formula & space group & case & functional & result \\
\hline
HfNbMo₂C₄ & Cmmm, #65 & - & DFT-PBEsol & V/N 10.8 Å^3/atom \\
KAgAu2Se2 & C2/m & - & HISS & calculated energy band gap 2.11 eV \\
Mg₂Cd₃S₅ & Imm2, #44 & (100)-plane biaxial strain: +2% & SevenNet-l3i5+D3(BJ) (machine-learned potential) & V/N 24.4 Å^3/atom \\
VNb₃ & P4/mmm, #123 & - & DFT-PBEsol & intrinsic resistivity at 300 K 26.4 micro-ohm cm \\
Cs₄Cu₄Te₃Se & Cm, #8 & - & DFT-PBEsol & V/N 39.2 Å^3/atom \\
ZrMg₂Ga & I4/mmm, #139 & lattice parameters set to ZrIn₂Ga values & HSEsol & calculated energy band gap 0.00 eV \\
SrPt₂Ga₃ & P6/mmm, #191 & - & DFT-PBEsol & V/N 18.4 Å^3/atom \\
Cd₂Zn₃O₅ & I4̄m2, #119 & - & DFT-PBEsol & V/N 13.3 Å^3/atom \\
Pb₃Sn₃S₂Se₄ & P3̄m1, #164 & uniaxial strain ε = +0.75% along [11̄00] & rev-vdW-DF2 & calculated energy band gap 0.00 eV \\
InAl₃P₂Sb₂ & P4̄m2, #115 & - & r2SCANh+SOC & calculated Eg (direct) 1.717 eV \\
LaAuSe₂ & C2/m, #12 & -3% biaxial strain parallel to (001), zero out-of-plane strain & DFT-r2SCAN & strain-induced change in total energy 17.96 meV/atom; half-trace of the in-plane stress tensor (compression negative) -3.338 GPa \\
SrCuGe₃ & I4mm, #107 & - & DFT-PBEsol & lattice parameter a 4.428 Å; length of lattice vector c 9.942 Å; density ρ 6.287 g/cm^3; mean nearest-neighbor separation 2.610 Å \\